Calculated properties

Calculations on the reaction Si3H8* → SiH3SiHSiH3* + H* on Si-terminated CoSi2(111) precovered with 3.6 CO per nm² (1.12 nm² cell) with rev-vdW-DF2 yield a Si-H distance in the transition state (breaking bond) of 1.73 Å, a magnitude of the transition state's imaginary frequency (rigid slab) of 474 cm-1, a net Bader charge on the adsorbate in the transition state of -0.17 e and a zero-point correction to the forward barrier of -0.07 eV.
With harmonic transition-state theory on r²SCAN+rVV10//rev-vdW-DF2, we obtain for cyclo[C(O)CH<sub>2</sub>CH<sub>2</sub>CCHCH<sub>2</sub>CH<sub>2</sub>CH]* + * → cyclo[C(O)CCH<sub>2</sub>CH<sub>2</sub>CHCCH<sub>2</sub>CH<sub>2</sub>]* + H* over Pt(111) (remark: the same calculation in rev-vdW-DF2 missed its lab check on barriers) a log10 of the forward rate constant in s⁻¹ (200 °C) of 9.5, a log10 of the forward rate constant in s⁻¹ (300 °C) of 10.1, a log10 of the forward rate constant in s⁻¹ (400 °C) of 10.6 and a log10 of the backward rate constant in s⁻¹ (300 °C, per site at unit coverages) of 6.7.
Calculations on a Zn atom (bonded to 3 O; to 4 O without the defect; 1.60 Å from the defect) at an O vacancy (charge 0; the missing O was bonded to 1 Ga and 2 Zn; nearest metals Zn at 1.6 Å, Ga at 1.6 Å, Zn at 2.1 Å, Zn at 3.3 Å and Ga at 3.3 Å) in amorphous In-Ga-Zn oxide (In:Ga:Zn = 1:1:2) with r2SCAN meta-GGA (remark: such values missed their lab check; a learned potential made the glass; includes a lasting rearrangement of the glass; the sign means little, as η is near 1) yield a quadrupole coupling C_Q of ⁶⁷Zn of 11.0 MHz and a field-gradient asymmetry η of 0.98.
With HSE06 hybrid DFT, we obtain for a nearest-neighbor F<sub>O</sub>–Zr<sub>Al</sub> pair in sapphire (Al<sub>2</sub>O<sub>3</sub>) (global-minimum configuration found for each charge state) (remark: the supercell may bias an open shell's anisotropy; not checked against measurements) a lowest principal value of the elastic dipole (positive if it expands the crystal) (charge +1, Fermi level at the valence band top) of 16.4 eV, a middle principal value of the elastic dipole (positive if it expands the crystal) (charge +1, Fermi level at the valence band top) of 18.6 eV and a highest principal value of the elastic dipole (positive if it expands the crystal) (charge +1, Fermi level at the valence band top) of 29.1 eV.
Calculations on the TS of the protolysis Si(CH<sub>3</sub>)<sub>4</sub>(g) + CH<sub>3</sub>SH(g) → Si(CH<sub>3</sub>)<sub>3</sub>(SCH<sub>3</sub>)(g) + CH<sub>4</sub>(g) (singlet pathway) with ωB97X-D3(BJ) yield a Si-C distance (breaking bond) of 2.21 Å, a Si-C Mayer bond order (breaking bond) of 0.54, a H-S distance (breaking bond) of 1.79 Å, a H-S Mayer bond order (breaking bond) of 0.36, a Si-S distance (forming bond) of 2.65 Å and a Si-S Mayer bond order (forming bond) of 0.48.
Calculations on La<sub>In</sub> in bixbyite In<sub>2</sub>O<sub>3</sub> (C2 site of the In sublattice, net charge +2) with PBEsol (partly with r²SCAN force constants) + T-matrix (remark: not checked against measurements; the defect's scattering is probably a little low; a charged defect's resonance can depend on the cell's size; rough, as an atom is too loosely held to be harmonic) yield a lowest resonant phonon-scattering frequency (sharp or broad, from the scattering phase shifts) of 1.4 THz.
Calculations on an O atom (bonded to 1 In and 3 Zn; 2.90 Å from the defect) (the higher in coupling of 2 such) at an O vacancy holding two H (charge +2; as one H on metal and a hydroxyl; the missing O was bonded to 1 In and 3 Zn; nearest metals Zn at 1.9 Å, Zn at 2.0 Å, In at 2.2 Å, Zn at 2.2 Å and Zn at 2.8 Å) in a-InZnO (In:Zn = 1:2) with LAK on r²SCAN geometries (remark: such values missed their lab check; a learned potential made the glass) yield a quadrupole coupling C_Q of ¹⁷O of -1.21 MHz.
With r2SCAN meta-GGA, we obtain for a free-standing 0.58 nm diameter [001] nanowire of Ru2Si in Pnma (15 atoms per repeat, as Ru10Si5) (remark: partly reconstructed from the ideal cut; magnetic here, unlike the bulk, perhaps spuriously; functionals differ widely on its moments) a calculated band gap of 0.16 eV.
With r2SCAN meta-GGA, we obtain for an O atom (bonded to 2 In and 1 Ga; 3.15 Å from the defect) at an O vacancy (charge +2; the missing O was bonded to 1 In and 2 Ga; nearest metals Ga at 2.0 Å, In at 2.6 Å, Zn at 2.8 Å, Ga at 2.8 Å and Ga at 3.2 Å) in amorphous InGaZnO4 of low density (5.24 g/cm³) (remark: such values missed their lab check; a learned potential made the glass; includes a lasting rearrangement of the glass) a quadrupole coupling C_Q of ¹⁷O of 4.33 MHz and a field-gradient asymmetry η of 0.21.
With DD-RSH-CAM, we obtain for Co<sub>Ba</sub> in rhombohedral BaTiO<sub>3</sub> in R3m a distance from the Co atom to its nearest neighbour, O (charge +3) of 1.90 Å, a displacement of the Co atom from the lattice site (charge +3) of 1.28 Å, a distance from the Co atom to its nearest neighbour, O (charge 0) of 2.04 Å, a displacement of the Co atom from the lattice site (charge 0) of 1.12 Å, a distance from the Co atom to its nearest neighbour, O (charge -1) of 2.00 Å and a displacement of the Co atom from the lattice site (charge -1) of 0.96 Å.
With HSE06 ΔSCF on r²SCAN+rVV10 geometries, we obtain for a C atom (bonded to 2 H and 2 C; one of 2 alike) of intact adsorbed BuNH2 on dried amorphous SiO2, with strained, exposed Si and 1.4 free OH per nm² (coverage 0.69 per nm²) (remark: not checked against measurements; one small patch, and a learned potential made the glass; the surface is metastable, as it has a lower form) a core-level C 1s binding-energy shift (relative to C bonded to 2 H and 2 C in gaseous BuNH2, a mean over 2 such atoms) of 0.35 eV.
Calculations on a lead adatom on copper (100) with r²SCAN+rVV10 (remark: this method missed its lab check on metal adatoms) yield an adsorption energy from the free atom (negative if bound) of -3.653 eV.
Calculations on the reaction CCHCO* → CHC* + CO* on Ir(100) with r²SCAN+rVV10//rev-vdW-DF2 (remark: the same calculation in rev-vdW-DF2 missed its lab check) yield an activation barrier from the adsorbed reactant of 0.19 eV.
With r²SCAN+rVV10, we obtain for a gain peak (mostly the rock of CH3 bonded to N; the lower in wavenumber of 2 such) in the infrared difference spectrum (after less before, reacting groups only, field normal to the surface, 20 cm-1 line width) of the step SiMe3(NMe2) → SiMe3* + NMe2* on bare (100) facet of MgO (A<sub>cell</sub> = 1.4 nm²) (remark: not checked against measurements; the product may have lower forms) an infrared intensity gained (per cell, as that of one line of the same height) of 7.9 km/mol.
Calculations on an O atom (of a hydroxyl; neighbours Ga at 1.85 Å (which has 4 O), Zn at 1.97 Å (4 O); H at 0.984 Å; 0.98 Å from the defect) at interstitial H (charge +1; as a hydroxyl; nearest metals Ga at 2.4 Å, Zn at 2.5 Å, Ga at 2.6 Å, Zn at 3.1 Å and Zn at 3.1 Å) in amorphous Ga-Zn oxide (Ga:Zn = 1:1) (1 eV broadening, energy scale calibrated to ZnO's measured peak) with r²SCAN with half a core hole (remark: such values missed their lab check; a learned potential made the glass; includes a lasting rearrangement of the glass) yield an onset of the O K-edge absorption (where the cross-section reaches 0.25 Mb) of 533.90 eV, a centroid of the O K-edge absorption (over 528 to 548 eV) of 540.53 eV and a peak energy of the O K-edge absorption (the only peak) of 539.5 eV.
With r²SCAN+rVV10, we obtain for the band of the umbrella of CH3 bonded to Si (one mode per cell) at the reacting site after the step SiHMe3 → SiMe3* + H* on bare Ru(0001) (1.0 nm² cell) (remark: such values missed their lab check in r2SCAN+rVV10; the product may have lower forms) a harmonic wavenumber of 1240 cm-1 and a harmonic wavenumber with D in place of H of 972 cm-1.
With PBEsol on r²SCAN+rVV10 geometries, we obtain for a free-standing (111) slab of polar orthorhombic (Pca21) Hf<sub>0.5</sub>Zr<sub>0.5</sub>O<sub>2</sub> with 6 cation layers (polar axis c, Hf and Zr in alternate planes, 1×2 cell, with 2 × (OH⁻ added on the positive face and H⁺ added on the negative face), doped with 1 Si for Hf per 91 Å² cell, dopants in the outermost cation layer at the polarization's positive face) (remark: not checked against measurements; includes a lasting rearrangement of the host; sensitive to the arrangement of H) a change on doping in the vacuum-level step (polarization's positive face minus polarization's negative face) of -0.07 eV.
With HSE06 hybrid DFT, we obtain for a nearest-neighbor F<sub>O</sub>–N<sub>O</sub> pair in rutile GeO<sub>2</sub> (charge +1, spin 1/2, about C2v symmetry, nucleus: N with 3 Ge at 1.89 to 1.97 Å, part of the defect and with the most spin) a net p spin on the atom (in its PAW sphere) of 0.591 electrons.
With HSE06 on r²SCAN geometries, we obtain for an O atom (bonded to 3 In and 1 Zn; 2.70 Å from the defect) at an O vacancy with one H 2.5 Å away (charge -1; as H on metal; the missing O was bonded to 2 In and 2 Zn; the metals nearest to the vacant site are In at 1.6 Å, In at 1.9 Å, In at 2.5 Å, Zn at 2.5 Å and Zn at 2.8 Å) in amorphous In-Ga-Zn oxide (In:Ga:Zn = 5:1:6) (remark: such values missed their lab check; a learned potential made the glass; it may ionize in a larger cell; metals trap two of the electrons, and in HSE06 such forms are almost never as stable as charge +1; includes a lasting rearrangement of the glass) a quadrupole coupling C_Q of ¹⁷O of 3.43 MHz.
With PBEsol ΔSCF on r²SCAN+rVV10 geometries, we obtain for an O atom (bonded to Mo) of intact adsorbed MoO2Cl2 on bare (100) face of diamond, reconstructed 2×1 with symmetric dimers (coverage = 0.99/nm2) (remark: not checked against measurements; partly dissociated, with a bond stretched by over 18%; less sure, as electrons probably drifted into a level that the hole pulls down) a core-level O 1s binding-energy shift (relative to O bonded to Mo in gaseous MoO2Cl2) of -1.85 eV.
Calculations on Ag<sub>Hf</sub> in HfZrO<sub>4</sub> in Pc (polar orthorhombic phase, Hf and Zr in alternate (001) planes, charge 0, spin 1/2, about C1 symmetry, nucleus: O with 2 Zr at 2.09 to 2.10 Å, 1 O at 2.20 Å, 1 Ag at 2.53 Å and 1 Hf at 2.69 Å, with the most spin) with DD-PBE0 on HSE06 geometries yield an isotropic ¹⁷O hyperfine coupling a of -38.5 MHz, an axial ¹⁷O hyperfine coupling b (A∥ = a + 2b) of -89.9 MHz, a quadrupole coupling eQVzz/h of ¹⁷O of -9.67 MHz and a net spin on the atom (in its Voronoi cell) of 0.557 electrons.
Calculations on an In atom (with a share of the trapped electrons; neighbours O at 2.14, 2.15 and 2.17 Å; nearest metal Ga at 2.69 Å; 1.69 Å from the defect) at an O vacancy (charge 0; the missing O was bonded to 1 In and 2 Ga; nearest metals Ga at 1.6 Å, In at 1.7 Å, Ga at 2.8 Å, Ga at 3.2 Å and Ga at 3.6 Å) in amorphous multicomponent oxide with In, Ga and Zn cations in a mole ratio of 2:3:1 with LAK ΔSCF on r²SCAN geometries (remark: not checked against measurements; a learned potential made the glass; includes a lasting rearrangement of the glass) yield a core-level In 3d binding-energy shift (relative to its element's mean in the defect-free film) of -0.29 eV.
Calculations on self-trapped holes (a peroxide at charge +2) in amorphous Ga-Zn oxide (Ga:Zn = 2:1) (mean value for sites at the upper edge of the valence band) with r2SCAN meta-GGA (remark: a learned potential made the glass; not checked against measurements, and a related check on crystals missed) yield a transition level below conduction band (+2/0) of 2.14 eV and a transition level above valence band (+2/0) of -0.26 eV.
Calculations on the gas-phase dissociative electron attachment e⁻ + AlCl2(NHtBu) → AlCl2 + NHtBu⁻ with CCSD(T)//ωB97X-D3(BJ) (remark: not checked against measurements) yield a thermochemical threshold energy at 0 K of 3.54 eV.